First-principles data

monoclinic HfO2, H–N defect pair (H_{i}–N_{O}), charge +2, at a 3-fold site of O, C1 symmetry, atom: the defect's H, with 1 N as neighbours
functional: DFT-r2SCAN
distance H···O (to the nearest acceptor that the N-H faces): 2.12 Å
distance N···O (to the nearest acceptor that the N-H faces): 2.65 Å
angle N-H···O (to the nearest acceptor that the N-H faces): 111 degrees